Calculated properties

We ran DFT (PBEsol) on Si2 Ta1 Ti1 (010) [P-6m2, #187] (slab thickness = 8.7 Å) and found that its mean nearest-neighbour distance is 2.567 Å, its height difference between the highest and lowest nuclei in the film is 7.141 Å and its minimum atomic pair distance r_min is 2.533 Å.